DFT results

* WN (space group Pm-3m), Ta atom occupying a W lattice site: RPBE on r2SCAN geometries (remark: not checked against measurements) solution energy of Ta relative to bulk Ta and bulk W -0.98 eV
* La-atom interstitial in amorphous SiCN:H film material with hydrogen concentration of 21 at.%, charge state +3, E_F at midgap, averaged over the lowest-energy site of each cell: r2SCAN+rVV10 on r2SCAN geometries (remark: not checked against measurements; the glass is a bond-switching model; the guest binds to a flaw of the glass in some cells; the glass settled further in some cells) dissolution energy relative to bulk La -0.92 eV, solution energy relative to an isolated La atom -5.13 eV
* a-SiOC with 9% C and no H, with a single Ir interstitial, charge state +1, E_F at midgap, averaged over the lowest-energy site of each cell: HSE06 on r2SCAN geometries (remark: not checked against measurements; the glass is a bond-switching model) solution energy relative to an isolated Ir atom -2.95 eV
* amorphous As2Se3, one triplet O2 molecule, at one cell's lowest site, centred 2.79 Å from the nearest atom of the undisturbed glass, closest contact O to As 2.81 Å: r2SCAN+rVV10 (remark: not checked against measurements; a learned potential made the glass; the search can miss sites where the gas takes an electron or reacts) solution energy (relative to the free gas, negative if bound) -0.13 eV, ΔZPE of dissolution 0.02 eV
* NbC (space group Fm-3m), interstitial O atom, ground-state site, O source gas: O2: PBEsol on rescaled r2SCAN geometries (remark: not checked against measurements; the defect's cell may have distorted, which slightly raises its energy) heat of solution without zero-point correction 1.43 eV, impurity solution energy after r2SCAN zero-point correction 1.44 eV
* Ni2Si (space group Pnma), interstitial B atom, energetically most favorable site, B supplied by B2H6 precursor, H2 given off: PBEsol on rescaled r2SCAN geometries (remark: not checked against measurements) heat of solution without zero-point correction 2.12 eV, impurity solution energy after r2SCAN zero-point correction 1.80 eV
* amorphous Na2Si2O5, one N2 molecule, at one cell's lowest site, centred 1.07 Å from the nearest atom of the undisturbed glass, closest contact N to Na 2.51 Å: rev-vdW-DF2 on r2SCAN+rVV10 geometries (remark: not checked against measurements; a learned potential made the glass; bonds of the glass change) solution energy (relative to the free gas, negative if bound) 0.41 eV
* boron interstitial in amorphous W36Si14N50, relaxed from the largest voids, site-averaged: RPBE on r2SCAN geometries (remark: not checked against measurements; a learned potential made the glass; the glass settled further at some sites) dissolution energy relative to bulk B -0.49 eV
* rhodium interstitial in amorphous GeO2, charge state +3, E_F at midgap, averaged over the lowest-energy site of each cell: DD-PBE0 on r2SCAN geometries (remark: not checked against measurements; a learned potential made the glass) solution energy relative to an isolated Rh atom -1.41 eV
* tin interstitial in amorphous Zr2Al2O7, charge state +4, E_F at midgap, averaged over the lowest-energy site of each cell: DD-PBE0 on r2SCAN geometries (remark: not checked against measurements; a learned potential made the glass) solution energy relative to an isolated Sn atom -2.46 eV
* Pd2Si (space group P-62m), Sc atom occupying a Pd lattice site, energetically preferred site among the inequivalent ones: r²SCAN (remark: not checked against measurements) solution energy of Sc relative to bulk Sc and bulk Pd -0.84 eV
* one Y atom dissolved in the fluorosilicate dielectric (SiOF) with 7% F, charge state +1, E_F at midgap, averaged over the lowest-energy site of each cell: HSE06 on r2SCAN geometries (remark: not checked against measurements; the glass is a bond-switching model) solution energy relative to an isolated Y atom -5.40 eV
* aluminum interstitial in amorphous Hf2Si2O5N2, charge state +3, E_F at midgap, averaged over the lowest-energy site of each cell: r2SCAN+rVV10 on r2SCAN geometries (remark: not checked against measurements; a learned potential made the glass) dissolution energy relative to bulk Al -2.16 eV, solution energy relative to an isolated Al atom -5.90 eV
* RhSi (space group Pnma), Sc atom occupying a Rh lattice site, chemical-potential range limited by precipitation of the pure elements or by vacancies forming spontaneously, without other compounds as competing phases: PBEsol on r2SCAN geometries (remark: not checked against measurements) solution energy of Sc under Rh-rich conditions, relative to bulk Sc 1.25 eV, solution energy of Sc under Si-rich conditions, relative to bulk Sc -0.52 eV
* yttrium interstitial in amorphous Ni60Nb40, relaxed from the largest voids, site-averaged: PBEsol on r2SCAN geometries (remark: not checked against measurements; a learned potential made the glass) dissolution energy relative to bulk Y 1.14 eV, E_sol at the saddle point of the easiest hop, referenced to bulk Y 3.04 eV
* RuSi (space group Pm-3m), Rh atom occupying a Si lattice site, chemical-potential range limited by precipitation of the pure elements or by vacancies forming spontaneously, without other compounds as competing phases: optB86b-vdW on r2SCAN geometries (remark: not checked against measurements) solution energy of Rh under Ru-rich conditions, relative to bulk Rh 1.37 eV, solution energy of Rh under Si-rich conditions, relative to bulk Rh 1.97 eV
* Mo2C (space group Pbcn), Ta atom occupying a Mo lattice site, chemical-potential range limited by precipitation of the pure elements or by vacancies forming spontaneously, without other compounds as competing phases: RPBE on r2SCAN geometries (remark: not checked against measurements) solution energy of Ta under Mo-rich conditions, relative to bulk Ta -0.76 eV, solution energy of Ta under C-rich conditions, relative to bulk Ta -1.04 eV
* ZrSi2 (space group Cmcm), interstitial Pt atom: optB86b-vdW on r2SCAN geometries (remark: not checked against measurements) dissolution energy of Pt, referenced to bulk Pt -0.36 eV
* ZrB2 (space group P6/mmm), interstitial Na atom: PBEsol on r2SCAN geometries (remark: not checked against measurements; may not be converged with the cell's size) dissolution energy of Na, referenced to bulk Na 11.55 eV
* Mo3Si (space group Pm-3n), interstitial Re atom: RPBE on r2SCAN geometries (remark: not checked against measurements; it pushes an atom of Si off its site) dissolution energy of Re, referenced to bulk Re 6.72 eV
* Mo (space group Im-3m), Be substitutional: r²SCAN (remark: not checked against measurements) dissolution energy of Be, referenced to bulk Be 0.65 eV
* TiSi (space group Pnma), Ca on Ti's site: optB86b-vdW on r2SCAN geometries (remark: not checked against measurements) solution energy of Ca relative to bulk Ca and bulk Ti 2.16 eV
* AlTiN2 (space group I41/amd), B at a vacancy trap on the Ti sublattice, B coordinated by 3 N, one Al_Ti antisite, vacancy formation included, B referenced to α-rhombohedral B, removed Ti referenced to elemental Ti: r2SCAN+rVV10 on rescaled r2SCAN geometries (remark: not checked against measurements) heat of solution without zero-point correction 4.10 eV
* AlRh (space group Pm-3m), Os atom occupying a Rh lattice site: optB86b-vdW on r2SCAN geometries (remark: not checked against measurements) solution energy of Os relative to bulk Os and bulk Rh 0.99 eV
* NbSi2 (space group P6222), interstitial Re: r²SCAN (remark: not checked against measurements) dissolution energy of Re, referenced to bulk Re 3.86 eV
* MoC (space group P-6m2), Sn on C's site, rich limits set by the pure elements or spontaneous vacancies, ignoring other compounds: RPBE on r2SCAN geometries (remark: not checked against measurements) solution energy of Sn under Mo-rich conditions, relative to bulk Sn 7.78 eV, solution energy of Sn under C-rich conditions, relative to bulk Sn 8.15 eV
* Ag (space group Fm-3m), interstitial C atom, preferred site, C with 6 Ag nearest neighbors, CH4 as C source and H2 as by-product: PBEsol on rescaled r2SCAN geometries (remark: the same calculation in r2SCAN missed its lab check on heats of solution) heat of solution without zero-point correction 5.09 eV, impurity solution energy after r2SCAN zero-point correction 4.52 eV
* WSi2 (space group I4/mmm), Zr atom occupying a W lattice site, chemical-potential range limited by precipitation of the pure elements or by vacancies forming spontaneously, without other compounds as competing phases: RPBE on r2SCAN geometries (remark: not checked against measurements; may not be converged with the cell's size) solution energy of Zr under W-rich conditions, relative to bulk Zr 0.30 eV, solution energy of Zr under Si-rich conditions, relative to bulk Zr -0.61 eV
* TaN (space group P-62m), interstitial Ge atom: r²SCAN (remark: not checked against measurements; may not be converged with the cell's size; it pushes an atom of N off its site) dissolution energy of Ge, referenced to bulk Ge 7.68 eV
* Ti3SiC2 (space group P63/mmc), interstitial Sn: r²SCAN (remark: not checked against measurements; it pushes an atom of Si off its site) dissolution energy of Sn, referenced to bulk Sn 1.50 eV
* AlMo3 (space group Pm-3n), Cu atom occupying a Mo lattice site, chemical-potential range limited by precipitation of the pure elements or by vacancies forming spontaneously, without other compounds as competing phases: PBEsol on r2SCAN geometries (remark: not checked against measurements) solution energy of Cu under Mo-rich conditions, relative to bulk Cu 1.78 eV, solution energy of Cu under Al-rich conditions, relative to bulk Cu 1.46 eV
* potassium interstitial in amorphous Y2O3, charge state +1, E_F at midgap, averaged over the lowest-energy site of each cell: r²SCAN (remark: not checked against measurements; a learned potential made the glass; the glass settled further in some cells) dissolution energy relative to bulk K -0.28 eV, solution energy relative to an isolated K atom -1.12 eV